Relaxed structures from a DFT study of these cases:
- a 2-atom Bi cluster on bare GaAs(110)
- a single Bi adatom on bare GaAs(110)
- a 3-atom Bi cluster on bare GaAs(110)
- a 4-atom Bi cluster on bare GaAs(110)
- a 5-atom Bi cluster on bare GaAs(110)
- a 6-atom Bi cluster on bare GaAs(110)

They can include metastable forms and reference structures, such as a clean host or a free molecule. Learned potentials proposed many of the starting structures, and made any amorphous part.

A slab (As30BiGa30, net moment 1 μB), relaxed in r2SCAN+rVV10 with the first 24 atoms held:
61
Lattice="11.9803 0 0 0 11.2952 0 0 0 27" pbc="T T F"
As 1.997 1.584 2
As 5.99 1.584 2
As 9.984 1.584 2
As 1.997 7.231 2
As 5.99 7.231 2
As 9.984 7.231 2
Ga 0 0.396 2.671
Ga 3.993 0.396 2.671
Ga 7.987 0.396 2.671
Ga 0 6.044 2.671
Ga 3.993 6.044 2.671
Ga 7.987 6.044 2.671
Ga 1.997 2.787 4.159
Ga 5.99 2.787 4.159
Ga 9.984 2.787 4.159
As 0 4.21 4.238
As 3.993 4.21 4.238
As 7.987 4.21 4.238
Ga 1.997 8.434 4.159
Ga 5.99 8.434 4.159
Ga 9.984 8.434 4.159
As 0 9.858 4.238
As 3.993 9.858 4.238
As 7.987 9.858 4.238
As 1.982 1.42 6.236
As 5.99 1.375 6.183
As 9.998 1.421 6.236
Ga 0 5.657 6.239
Ga 3.974 5.672 6.214
Ga 8.006 5.673 6.214
As 5.99 7.084 6.222
Ga 3.967 11.275 6.239
Ga 8.014 11.275 6.239
As 1.991 7.106 6.252
As 9.989 7.106 6.252
Ga 0 11.25 6.266
Ga 5.991 2.851 8.114
As 0 4.227 8.234
As 3.994 4.253 8.176
As 7.986 4.254 8.177
Ga 2.01 2.824 8.268
Ga 9.971 2.824 8.268
Ga 5.991 8.409 8.299
As 0.001 9.81 8.287
As 3.993 9.86 8.261
As 7.988 9.86 8.261
Ga 2.017 8.368 8.404
Ga 9.966 8.369 8.404
Ga 0.001 0.403 9.787
Ga 3.881 0.427 9.795
Ga 8.101 0.426 9.796
Ga 0.001 6.013 9.879
Ga 4.081 5.8 10.068
Ga 7.901 5.802 10.069
As 5.991 1.599 10.281
As 1.957 1.662 10.475
As 10.025 1.662 10.475
As 2.047 7.12 10.538
As 9.936 7.121 10.539
As 5.99 7.301 10.464
Bi 5.993 4.135 11.581

A slab (As30BiGa30, net moment 1 μB), relaxed in PBEsol with the first 24 atoms held:
61
Lattice="11.9803 0 0 0 11.2952 0 0 0 27" pbc="T T F"
As 1.997 1.584 2
As 5.99 1.584 2
As 9.984 1.584 2
As 1.997 7.231 2
As 5.99 7.231 2
As 9.984 7.231 2
Ga 0 0.396 2.671
Ga 3.993 0.396 2.671
Ga 7.987 0.396 2.671
Ga 0 6.044 2.671
Ga 3.993 6.044 2.671
Ga 7.987 6.044 2.671
Ga 1.997 2.787 4.159
Ga 5.99 2.787 4.159
Ga 9.984 2.787 4.159
As 0 4.21 4.238
As 3.993 4.21 4.238
As 7.987 4.21 4.238
Ga 1.997 8.434 4.159
Ga 5.99 8.434 4.159
Ga 9.984 8.434 4.159
As 0 9.858 4.238
As 3.993 9.858 4.238
As 7.987 9.858 4.238
As 1.981 1.425 6.24
As 5.99 1.379 6.189
As 9.999 1.425 6.24
Ga 0 5.662 6.241
Ga 3.971 5.675 6.214
Ga 8.009 5.676 6.214
As 5.99 7.086 6.225
Ga 3.968 11.277 6.243
Ga 8.013 11.277 6.243
As 1.99 7.114 6.258
As 9.99 7.114 6.258
Ga 0 11.252 6.269
Ga 5.99 2.846 8.136
As 0 4.231 8.239
As 3.994 4.258 8.181
As 7.986 4.258 8.181
Ga 2.01 2.823 8.277
Ga 9.97 2.823 8.277
Ga 5.99 8.4 8.311
As 0 9.81 8.291
As 3.995 9.861 8.27
As 7.985 9.861 8.27
Ga 2.016 8.368 8.419
Ga 9.964 8.368 8.419
Ga 0 0.417 9.78
Ga 3.879 0.446 9.793
Ga 8.101 0.447 9.793
Ga 0 6.028 9.876
Ga 4.076 5.804 10.072
Ga 7.904 5.804 10.072
As 5.99 1.618 10.313
As 1.952 1.681 10.492
As 10.028 1.681 10.492
As 5.99 7.31 10.492
As 2.049 7.13 10.56
As 9.932 7.13 10.56
Bi 5.99 4.184 11.556

A slab (As30BiGa30, net moment 1 μB), relaxed in rev-vdW-DF2 with the first 24 atoms held:
61
Lattice="11.9803 0 0 0 11.2952 0 0 0 27" pbc="T T F"
As 1.997 1.584 2
As 5.99 1.584 2
As 9.984 1.584 2
As 1.997 7.231 2
As 5.99 7.231 2
As 9.984 7.231 2
Ga 0 0.396 2.671
Ga 3.993 0.396 2.671
Ga 7.987 0.396 2.671
Ga 0 6.044 2.671
Ga 3.993 6.044 2.671
Ga 7.987 6.044 2.671
Ga 1.997 2.787 4.159
Ga 5.99 2.787 4.159
Ga 9.984 2.787 4.159
As 0 4.21 4.238
As 3.993 4.21 4.238
As 7.987 4.21 4.238
Ga 1.997 8.434 4.159
Ga 5.99 8.434 4.159
Ga 9.984 8.434 4.159
As 0 9.858 4.238
As 3.993 9.858 4.238
As 7.987 9.858 4.238
As 5.99 1.386 6.226
As 1.98 1.434 6.282
As 10 1.434 6.282
Ga 0 5.648 6.28
Ga 3.971 5.66 6.258
Ga 8.009 5.66 6.258
As 1.99 7.118 6.298
As 5.99 7.09 6.263
As 9.99 7.118 6.298
Ga 0 11.242 6.307
Ga 3.965 11.268 6.279
Ga 8.015 11.268 6.279
Ga 5.99 2.836 8.209
As 0 4.236 8.315
As 3.996 4.269 8.269
As 7.984 4.269 8.269
As 3.992 9.861 8.334
As 7.988 9.861 8.334
Ga 2.013 2.809 8.365
Ga 9.967 2.809 8.365
Ga 5.99 8.383 8.392
As 0 9.815 8.362
Ga 2.015 8.348 8.503
Ga 9.966 8.348 8.503
Ga 0 0.395 9.925
Ga 3.869 0.412 9.933
Ga 8.111 0.412 9.934
Ga 0 6.005 10.024
Ga 4.084 5.788 10.221
Ga 7.896 5.788 10.222
As 5.99 1.609 10.418
As 1.952 1.692 10.632
As 10.028 1.692 10.632
As 5.99 7.342 10.619
As 2.051 7.145 10.697
As 9.929 7.145 10.698
Bi 5.99 4.138 11.755

A slab (As30Bi2Ga30), relaxed in r2SCAN+rVV10 with the first 24 atoms held:
62
Lattice="11.9803 0 0 0 11.2952 0 0 0 27" pbc="T T F"
As 1.997 1.584 2
As 5.99 1.584 2
As 9.984 1.584 2
As 1.997 7.231 2
As 5.99 7.231 2
As 9.984 7.231 2
Ga 0 0.396 2.671
Ga 3.993 0.396 2.671
Ga 7.987 0.396 2.671
Ga 0 6.044 2.671
Ga 3.993 6.044 2.671
Ga 7.987 6.044 2.671
Ga 1.997 2.787 4.159
Ga 5.99 2.787 4.159
Ga 9.984 2.787 4.159
As 0 4.21 4.238
As 3.993 4.21 4.238
As 7.987 4.21 4.238
Ga 1.997 8.434 4.159
Ga 5.99 8.434 4.159
Ga 9.984 8.434 4.159
As 0 9.858 4.238
As 3.993 9.858 4.238
As 7.987 9.858 4.238
As 2.002 1.425 6.23
As 5.995 1.425 6.23
As 9.99 1.433 6.234
Ga 0.006 5.644 6.235
Ga 7.991 5.644 6.235
Ga 3.998 5.66 6.217
As 1.999 7.082 6.232
As 6 7.082 6.231
As 9.989 7.078 6.233
Ga 0.004 11.29 6.235
Ga 3.998 11.285 6.237
Ga 7.993 11.292 6.233
As 0.006 4.215 8.237
As 3.995 4.24 8.19
As 7.984 4.218 8.238
As 0.006 9.85 8.228
As 3.993 9.835 8.227
As 7.982 9.857 8.228
Ga 2.014 2.804 8.281
Ga 5.975 2.804 8.282
Ga 9.984 2.799 8.298
Ga 1.997 8.403 8.326
Ga 5.993 8.409 8.322
Ga 9.984 8.434 8.306
Ga 3.989 0.376 9.779
Ga 8.005 0.402 9.785
Ga 11.953 0.397 9.783
Ga -0.001 6.051 9.809
Ga 7.977 6.053 9.811
Ga 3.99 5.905 9.961
As 1.999 1.573 10.438
As 5.979 1.575 10.441
As 9.981 1.606 10.471
As 1.996 7.219 10.484
As 5.98 7.223 10.48
As 9.98 7.236 10.465
Bi 4.006 3.947 12.111
Bi 4.02 4.221 14.772

A slab (As30Bi2Ga30), relaxed in r2SCAN+rVV10 with the first 24 atoms held:
62
Lattice="11.9803 0 0 0 11.2952 0 0 0 27" pbc="T T F"
As 1.997 1.584 2
As 5.99 1.584 2
As 9.984 1.584 2
As 1.997 7.231 2
As 5.99 7.231 2
As 9.984 7.231 2
Ga 0 0.396 2.671
Ga 3.993 0.396 2.671
Ga 7.987 0.396 2.671
Ga 0 6.044 2.671
Ga 3.993 6.044 2.671
Ga 7.987 6.044 2.671
Ga 1.997 2.787 4.159
Ga 5.99 2.787 4.159
Ga 9.984 2.787 4.159
As 0 4.21 4.238
As 3.993 4.21 4.238
As 7.987 4.21 4.238
Ga 1.997 8.434 4.159
Ga 5.99 8.434 4.159
Ga 9.984 8.434 4.159
As 0 9.858 4.238
As 3.993 9.858 4.238
As 7.987 9.858 4.238
Ga 0.009 0.006 6.23
Ga 3.985 -0.001 6.241
Ga 7.969 0.027 6.217
As 5.975 1.442 6.24
As 9.993 1.437 6.241
As 1.993 1.451 6.237
Ga 4.01 5.622 6.246
Ga 7.973 5.61 6.248
Ga 0.019 5.652 6.223
As 9.979 7.037 6.197
As 2.015 7.075 6.236
As 5.991 7.066 6.229
Ga 9.932 8.5 8.147
As 8.004 4.135 8.246
As 4.045 4.187 8.246
As 3.977 9.873 8.245
As 7.959 9.899 8.164
As 11.951 9.877 8.203
Ga 2.031 2.795 8.323
Ga 10.088 2.792 8.313
As 0.04 4.275 8.261
Ga 1.973 8.468 8.278
Ga 5.991 8.461 8.264
Ga 6.02 2.666 8.402
Ga 3.963 6.041 9.78
Ga 7.838 5.984 9.76
Ga 0.072 6.112 9.842
Ga 3.976 0.403 9.855
Ga 0.011 0.218 9.979
Ga 8.012 11.241 10.199
As 9.874 7.213 10.278
As 1.967 1.603 10.44
As 9.842 1.593 10.446
As 6.034 1.436 10.538
As 2.024 7.319 10.495
As 5.943 7.264 10.456
Bi 8.832 9.21 12.046
Bi 10.979 11.188 12.461

A slab (As30Bi2Ga30, net moment 2 μB), relaxed in r2SCAN+rVV10 with the first 24 atoms held:
62
Lattice="11.9803 0 0 0 11.2952 0 0 0 27" pbc="T T F"
As 1.997 1.584 2
As 5.99 1.584 2
As 9.984 1.584 2
As 1.997 7.231 2
As 5.99 7.231 2
As 9.984 7.231 2
Ga 0 0.396 2.671
Ga 3.993 0.396 2.671
Ga 7.987 0.396 2.671
Ga 0 6.044 2.671
Ga 3.993 6.044 2.671
Ga 7.987 6.044 2.671
Ga 1.997 2.787 4.159
Ga 5.99 2.787 4.159
Ga 9.984 2.787 4.159
As 0 4.21 4.238
As 3.993 4.21 4.238
As 7.987 4.21 4.238
Ga 1.997 8.434 4.159
Ga 5.99 8.434 4.159
Ga 9.984 8.434 4.159
As 0 9.858 4.238
As 3.993 9.858 4.238
As 7.987 9.858 4.238
As 1.998 1.374 6.178
As 6.006 1.429 6.238
As 9.969 1.428 6.238
Ga 4.006 5.665 6.223
Ga 7.987 5.651 6.239
Ga 11.969 5.666 6.221
As 1.998 7.088 6.226
As 5.996 7.097 6.249
As 9.979 7.096 6.248
Ga 4.026 11.282 6.231
Ga 11.95 11.281 6.232
Ga 7.988 11.256 6.263
Ga 1.996 2.831 8.118
As 0.009 4.249 8.192
As 3.984 4.249 8.197
As 7.988 4.225 8.24
As 4.003 9.857 8.239
As 11.97 9.854 8.238
Ga 5.975 2.825 8.28
Ga 9.999 2.824 8.277
Ga 1.997 8.426 8.303
As 7.989 9.814 8.279
Ga 5.978 8.37 8.39
Ga 9.998 8.365 8.391
Ga 4.127 0.398 9.789
Ga 7.987 0.398 9.792
Ga 11.845 0.395 9.789
Ga 7.989 6.02 9.875
Ga 3.904 5.857 10.042
Ga 0.094 5.838 10.054
As 1.994 1.524 10.255
As 6.029 1.653 10.485
As 9.945 1.654 10.484
As 5.952 7.139 10.534
As 10.028 7.133 10.534
As 1.996 7.322 10.451
Bi 1.992 4.026 11.564
Bi 1.911 2.959 14.304

A slab (As30Bi2Ga30), relaxed in PBEsol with the first 24 atoms held:
62
Lattice="11.9803 0 0 0 11.2952 0 0 0 27" pbc="T T F"
As 1.997 1.584 2
As 5.99 1.584 2
As 9.984 1.584 2
As 1.997 7.231 2
As 5.99 7.231 2
As 9.984 7.231 2
Ga 0 0.396 2.671
Ga 3.993 0.396 2.671
Ga 7.987 0.396 2.671
Ga 0 6.044 2.671
Ga 3.993 6.044 2.671
Ga 7.987 6.044 2.671
Ga 1.997 2.787 4.159
Ga 5.99 2.787 4.159
Ga 9.984 2.787 4.159
As 0 4.21 4.238
As 3.993 4.21 4.238
As 7.987 4.21 4.238
Ga 1.997 8.434 4.159
Ga 5.99 8.434 4.159
Ga 9.984 8.434 4.159
As 0 9.858 4.238
As 3.993 9.858 4.238
As 7.987 9.858 4.238
Ga 0.01 0.009 6.231
Ga 3.983 0.002 6.244
Ga 7.968 0.032 6.216
As 5.971 1.448 6.245
As 9.994 1.441 6.242
As 1.993 1.459 6.245
Ga 0.021 5.657 6.224
As 9.977 7.039 6.201
As 2.016 7.083 6.242
As 5.992 7.071 6.235
Ga 4.01 5.626 6.251
Ga 7.973 5.609 6.255
Ga 9.928 8.493 8.162
As 7.959 9.909 8.173
As 11.944 9.881 8.21
Ga 2.035 2.793 8.342
Ga 10.102 2.781 8.324
As 8.008 4.12 8.25
As 4.051 4.192 8.257
As 0.047 4.279 8.265
Ga 1.972 8.471 8.29
Ga 5.996 8.463 8.275
As 3.978 9.877 8.254
Ga 6.015 2.659 8.416
Ga 7.84 5.987 9.75
Ga 0.092 6.129 9.839
Ga 3.98 6.064 9.779
Ga 3.96 0.417 9.856
Ga 11.959 0.246 9.969
Ga 7.996 11.245 10.213
As 9.878 7.208 10.295
As 1.945 1.61 10.469
As 9.8 1.629 10.485
As 2.042 7.341 10.515
As 5.964 7.289 10.479
As 6.022 1.445 10.562
Bi 8.806 9.197 12.026
Bi 10.93 11.193 12.447

A slab (As30Bi2Ga30), relaxed in rev-vdW-DF2 with the first 24 atoms held:
62
Lattice="11.9803 0 0 0 11.2952 0 0 0 27" pbc="T T F"
As 1.997 1.584 2
As 5.99 1.584 2
As 9.984 1.584 2
As 1.997 7.231 2
As 5.99 7.231 2
As 9.984 7.231 2
Ga 0 0.396 2.671
Ga 3.993 0.396 2.671
Ga 7.987 0.396 2.671
Ga 0 6.044 2.671
Ga 3.993 6.044 2.671
Ga 7.987 6.044 2.671
Ga 1.997 2.787 4.159
Ga 5.99 2.787 4.159
Ga 9.984 2.787 4.159
As 0 4.21 4.238
As 3.993 4.21 4.238
As 7.987 4.21 4.238
Ga 1.997 8.434 4.159
Ga 5.99 8.434 4.159
Ga 9.984 8.434 4.159
As 0 9.858 4.238
As 3.993 9.858 4.238
As 7.987 9.858 4.238
As 9.97 7.056 6.246
Ga 7.967 0.01 6.262
As 5.971 1.449 6.285
As 9.994 1.436 6.272
As 1.995 1.46 6.279
Ga 4.011 5.63 6.285
Ga 7.976 5.59 6.299
Ga 0.012 5.651 6.263
As 2.008 7.097 6.287
As 6 7.088 6.284
Ga 0.011 11.288 6.265
Ga 3.985 11.281 6.284
As 8.025 4.09 8.317
As 4.054 4.201 8.312
As 0.029 4.27 8.323
Ga 9.917 8.485 8.258
As 3.977 9.887 8.337
As 7.963 9.944 8.288
As 11.934 9.902 8.291
Ga 10.114 2.698 8.427
Ga 2.034 2.796 8.399
Ga 1.966 8.464 8.386
Ga 6.006 8.457 8.377
Ga 6.012 2.642 8.495
Ga 7.832 5.926 9.881
Ga 3.967 6.033 9.915
Ga 3.949 0.412 9.999
Ga 0.091 6.08 9.979
Ga 0.005 0.248 10.109
As 9.868 7.186 10.416
Ga 8 11.273 10.38
As 1.947 1.675 10.584
As 5.961 7.269 10.611
As 6.007 1.485 10.704
As 9.784 1.72 10.71
As 2.028 7.342 10.656
Bi 8.78 9.164 12.193
Bi 10.968 11.146 12.591

A slab (As30Bi2Ga30, net moment 2 μB), relaxed in PBEsol with the first 24 atoms held:
62
Lattice="11.9803 0 0 0 11.2952 0 0 0 27" pbc="T T F"
As 1.997 1.584 2
As 5.99 1.584 2
As 9.984 1.584 2
As 1.997 7.231 2
As 5.99 7.231 2
As 9.984 7.231 2
Ga 0 0.396 2.671
Ga 3.993 0.396 2.671
Ga 7.987 0.396 2.671
Ga 0 6.044 2.671
Ga 3.993 6.044 2.671
Ga 7.987 6.044 2.671
Ga 1.997 2.787 4.159
Ga 5.99 2.787 4.159
Ga 9.984 2.787 4.159
As 0 4.21 4.238
As 3.993 4.21 4.238
As 7.987 4.21 4.238
Ga 1.997 8.434 4.159
Ga 5.99 8.434 4.159
Ga 9.984 8.434 4.159
As 0 9.858 4.238
As 3.993 9.858 4.238
As 7.987 9.858 4.238
As 1.997 1.377 6.181
As 6.006 1.435 6.243
As 9.968 1.434 6.242
Ga 4.006 5.668 6.226
Ga 7.987 5.654 6.242
Ga 11.968 5.669 6.224
As 1.997 7.092 6.23
Ga 4.026 11.285 6.235
Ga 11.949 11.284 6.235
As 5.995 7.102 6.254
As 9.978 7.102 6.253
Ga 7.987 11.26 6.265
Ga 1.995 2.825 8.131
As 7.987 4.229 8.246
As 0.01 4.252 8.201
As 3.983 4.251 8.206
As 4.001 9.855 8.243
As 11.972 9.853 8.243
Ga 5.976 2.822 8.291
Ga 9.999 2.821 8.289
Ga 1.997 8.418 8.315
As 7.989 9.815 8.282
Ga 5.979 8.367 8.401
Ga 9.996 8.362 8.403
Ga 4.132 0.412 9.783
Ga 7.986 0.412 9.784
Ga 11.839 0.41 9.782
Ga 7.989 6.037 9.871
Ga 3.909 5.871 10.041
Ga 0.09 5.854 10.052
As 1.994 1.529 10.276
As 6.032 1.669 10.504
As 9.941 1.669 10.504
As 1.996 7.332 10.479
As 10.027 7.15 10.556
As 5.953 7.155 10.555
Bi 1.99 4.044 11.552
Bi 1.914 3.018 14.293

A slab (As30Bi2Ga30, net moment 2 μB), relaxed in rev-vdW-DF2 with the first 24 atoms held:
62
Lattice="11.9803 0 0 0 11.2952 0 0 0 27" pbc="T T F"
As 1.997 1.584 2
As 5.99 1.584 2
As 9.984 1.584 2
As 1.997 7.231 2
As 5.99 7.231 2
As 9.984 7.231 2
Ga 0 0.396 2.671
Ga 3.993 0.396 2.671
Ga 7.987 0.396 2.671
Ga 0 6.044 2.671
Ga 3.993 6.044 2.671
Ga 7.987 6.044 2.671
Ga 1.997 2.787 4.159
Ga 5.99 2.787 4.159
Ga 9.984 2.787 4.159
As 0 4.21 4.238
As 3.993 4.21 4.238
As 7.987 4.21 4.238
Ga 1.997 8.434 4.159
Ga 5.99 8.434 4.159
Ga 9.984 8.434 4.159
As 0 9.858 4.238
As 3.993 9.858 4.238
As 7.987 9.858 4.238
As 1.997 1.385 6.222
As 6.008 1.444 6.285
As 9.967 1.443 6.285
Ga 7.987 5.641 6.281
Ga 4.006 5.653 6.268
Ga 11.968 5.654 6.266
As 1.997 7.096 6.269
As 5.995 7.107 6.294
As 9.978 7.107 6.294
Ga 7.987 11.25 6.303
Ga 4.028 11.275 6.271
Ga 11.947 11.275 6.272
Ga 1.995 2.809 8.218
As 7.987 4.236 8.323
As 0.012 4.261 8.285
As 3.981 4.26 8.289
As 4.005 9.858 8.309
As 11.968 9.856 8.309
Ga 5.974 2.808 8.38
Ga 10.001 2.808 8.377
Ga 1.997 8.406 8.396
As 7.989 9.822 8.354
Ga 5.982 8.349 8.487
Ga 9.994 8.344 8.489
Ga 4.142 0.381 9.926
Ga 7.986 0.394 9.928
Ga 11.828 0.379 9.925
Ga 7.989 6.014 10.021
Ga 0.094 5.846 10.194
Ga 3.905 5.863 10.183
As 1.994 1.514 10.398
As 6.032 1.685 10.646
As 9.94 1.686 10.645
As 1.996 7.366 10.611
As 5.954 7.174 10.696
As 10.027 7.169 10.697
Bi 1.99 4.026 11.708
Bi 1.909 2.95 14.451

A slab (As30Bi3Ga30, net moment 1 μB), relaxed in r2SCAN+rVV10 with the first 24 atoms held:
63
Lattice="11.9803 0 0 0 11.2952 0 0 0 27" pbc="T T F"
As 1.997 1.584 2
As 5.99 1.584 2
As 9.984 1.584 2
As 1.997 7.231 2
As 5.99 7.231 2
As 9.984 7.231 2
Ga 0 0.396 2.671
Ga 3.993 0.396 2.671
Ga 7.987 0.396 2.671
Ga 0 6.044 2.671
Ga 3.993 6.044 2.671
Ga 7.987 6.044 2.671
Ga 1.997 2.787 4.159
Ga 5.99 2.787 4.159
Ga 9.984 2.787 4.159
As 0 4.21 4.238
As 3.993 4.21 4.238
As 7.987 4.21 4.238
Ga 1.997 8.434 4.159
Ga 5.99 8.434 4.159
Ga 9.984 8.434 4.159
As 0 9.858 4.238
As 3.993 9.858 4.238
As 7.987 9.858 4.238
Ga 0.042 0.033 6.207
Ga 7.954 0.033 6.207
As 2.031 1.449 6.239
As 5.964 1.448 6.239
As 9.989 1.42 6.226
Ga 0.028 5.632 6.25
As 9.987 7.038 6.165
As 2.009 7.071 6.242
As 5.987 7.069 6.242
Ga 3.997 5.625 6.254
Ga 7.966 5.63 6.251
Ga 3.996 11.256 6.263
Ga 9.985 8.625 7.994
As 0.061 9.88 8.185
As 7.927 9.879 8.183
Ga 1.98 2.803 8.318
Ga 6.005 2.8 8.317
Ga 9.988 2.791 8.277
As 3.993 4.218 8.274
As 8 4.228 8.25
As 11.968 4.237 8.254
As 3.994 9.798 8.268
Ga 1.988 8.347 8.364
Ga 5.999 8.348 8.361
Ga 0.018 0.37 9.802
Ga 3.992 0.372 9.796
Ga 7.965 0.371 9.799
Ga 3.989 6.025 9.898
As 9.976 7.248 9.976
Ga 7.987 5.769 10.16
Ga 11.966 5.77 10.172
As 9.983 1.542 10.428
As 2 1.57 10.473
As 5.985 1.572 10.472
As 1.963 7.185 10.554
As 6.017 7.188 10.551
Bi 9.977 4.648 11.958
Bi 9.961 8.968 12.031
Bi 9.976 6.879 13.953

A slab (As30Bi3Ga30, net moment 1 μB), relaxed in r2SCAN+rVV10 with the first 24 atoms held:
63
Lattice="11.9803 0 0 0 11.2952 0 0 0 27" pbc="T T F"
As 1.997 1.584 2
As 5.99 1.584 2
As 9.984 1.584 2
As 1.997 7.231 2
As 5.99 7.231 2
As 9.984 7.231 2
Ga 0 0.396 2.671
Ga 3.993 0.396 2.671
Ga 7.987 0.396 2.671
Ga 0 6.044 2.671
Ga 3.993 6.044 2.671
Ga 7.987 6.044 2.671
Ga 1.997 2.787 4.159
Ga 5.99 2.787 4.159
Ga 9.984 2.787 4.159
As 0 4.21 4.238
As 3.993 4.21 4.238
As 7.987 4.21 4.238
Ga 1.997 8.434 4.159
Ga 5.99 8.434 4.159
Ga 9.984 8.434 4.159
As 0 9.858 4.238
As 3.993 9.858 4.238
As 7.987 9.858 4.238
As 1.993 1.385 6.192
As 6.01 1.421 6.219
As 9.948 1.405 6.224
Ga 8 5.644 6.247
Ga 4.009 5.679 6.217
As 1.993 7.097 6.236
As 6.009 7.088 6.24
As 9.992 7.099 6.245
Ga 4.022 11.294 6.219
Ga 11.951 11.293 6.23
Ga 11.971 5.651 6.251
Ga 7.969 11.242 6.255
Ga 2.009 2.857 8.131
As 4.005 4.229 8.147
Ga 5.985 2.811 8.248
As 11.954 4.204 8.207
As 4.052 9.852 8.216
Ga 9.981 2.793 8.252
As 7.987 4.229 8.256
Ga 2.007 8.537 8.255
As 7.965 9.816 8.272
As 11.971 9.916 8.272
Ga 5.974 8.309 8.402
Ga 9.983 8.403 8.361
Ga 4.175 0.375 9.759
Ga 8.022 0.391 9.792
Ga 11.909 0.461 9.846
Ga 7.937 6.047 9.889
As 1.955 6.949 10.066
Ga 3.945 5.489 10.23
Ga 11.844 5.642 10.182
As 2.118 1.565 10.265
As 6.059 1.648 10.466
As 9.961 1.674 10.496
As 5.856 7.072 10.544
As 9.969 7.205 10.48
Bi 3.066 3.522 12.074
Bi 0.382 4.715 12.715
Bi 1.491 7.522 12.67

A slab (As30Bi3Ga30, net moment 1 μB), relaxed in r2SCAN+rVV10 with the first 24 atoms held:
63
Lattice="11.9803 0 0 0 11.2952 0 0 0 27" pbc="T T F"
As 1.997 1.584 2
As 5.99 1.584 2
As 9.984 1.584 2
As 1.997 7.231 2
As 5.99 7.231 2
As 9.984 7.231 2
Ga 0 0.396 2.671
Ga 3.993 0.396 2.671
Ga 7.987 0.396 2.671
Ga 0 6.044 2.671
Ga 3.993 6.044 2.671
Ga 7.987 6.044 2.671
Ga 1.997 2.787 4.159
Ga 5.99 2.787 4.159
Ga 9.984 2.787 4.159
As 0 4.21 4.238
As 3.993 4.21 4.238
As 7.987 4.21 4.238
Ga 1.997 8.434 4.159
Ga 5.99 8.434 4.159
Ga 9.984 8.434 4.159
As 0 9.858 4.238
As 3.993 9.858 4.238
As 7.987 9.858 4.238
As 1.998 1.43 6.237
As 6 1.415 6.2
As 9.991 1.431 6.232
Ga 0.001 5.626 6.239
Ga 3.987 5.659 6.227
Ga 8.002 5.65 6.232
As 1.985 7.077 6.227
As 5.996 7.077 6.235
As 9.999 7.075 6.228
Ga -0.001 11.285 6.244
Ga 3.991 11.293 6.23
Ga 8.008 11.285 6.244
Ga 5.998 2.858 8.182
As 3.984 4.23 8.224
As 8.016 4.217 8.232
As 11.96 4.192 8.237
As 3.992 9.819 8.203
As 8.008 9.896 8.236
Ga 9.974 2.721 8.342
Ga 1.993 2.794 8.304
Ga 1.977 8.425 8.295
Ga 6.046 8.449 8.294
Ga 9.965 8.438 8.288
As 11.973 9.868 8.255
Ga 3.857 0.334 9.767
Ga 11.94 0.41 9.841
Ga 0.001 6.038 9.79
Ga 8 6.041 9.813
Ga 3.986 6.057 9.806
As 6.036 1.351 10.1
Ga 8.108 11.247 10.287
As 1.974 1.605 10.49
As 9.954 1.575 10.506
As 1.988 7.239 10.469
As 6.001 7.24 10.463
As 9.992 7.237 10.464
Bi 5.78 2.807 12.341
Bi 7.684 9.766 12.517
Bi 6.506 0.597 14.082

A slab (As30Bi3Ga30, net moment 1 μB), relaxed in PBEsol with the first 24 atoms held:
63
Lattice="11.9803 0 0 0 11.2952 0 0 0 27" pbc="T T F"
As 1.997 1.584 2
As 5.99 1.584 2
As 9.984 1.584 2
As 1.997 7.231 2
As 5.99 7.231 2
As 9.984 7.231 2
Ga 0 0.396 2.671
Ga 3.993 0.396 2.671
Ga 7.987 0.396 2.671
Ga 0 6.044 2.671
Ga 3.993 6.044 2.671
Ga 7.987 6.044 2.671
Ga 1.997 2.787 4.159
Ga 5.99 2.787 4.159
Ga 9.984 2.787 4.159
As 0 4.21 4.238
As 3.993 4.21 4.238
As 7.987 4.21 4.238
Ga 1.997 8.434 4.159
Ga 5.99 8.434 4.159
Ga 9.984 8.434 4.159
As 0 9.858 4.238
As 3.993 9.858 4.238
As 7.987 9.858 4.238
Ga 4.024 0.003 6.222
Ga 11.948 0.002 6.232
As 1.992 1.386 6.193
As 6.011 1.428 6.225
As 9.943 1.409 6.225
Ga 4.009 5.684 6.217
As 1.992 7.103 6.244
As 6.012 7.094 6.245
Ga 8.001 5.647 6.251
Ga 11.97 5.655 6.252
As 9.99 7.108 6.254
Ga 7.966 11.243 6.26
Ga 2.011 2.852 8.139
As 4.003 4.237 8.156
As 11.952 4.2 8.208
As 4.06 9.849 8.216
Ga 5.982 2.812 8.26
Ga 9.975 2.789 8.261
As 7.985 4.237 8.268
Ga 2.007 8.54 8.271
As 7.965 9.82 8.283
As 11.967 9.92 8.276
Ga 5.981 8.302 8.415
Ga 9.982 8.401 8.38
Ga 4.186 0.386 9.749
Ga 8.014 0.415 9.79
Ga 11.897 0.482 9.838
Ga 7.94 6.068 9.893
As 1.954 6.933 10.075
Ga 3.958 5.486 10.249
Ga 11.838 5.628 10.19
As 2.12 1.563 10.274
As 6.051 1.677 10.492
As 9.952 1.699 10.516
As 9.983 7.213 10.511
As 5.855 7.084 10.57
Bi 3.076 3.51 12.066
Bi 0.387 4.675 12.718
Bi 1.423 7.481 12.667
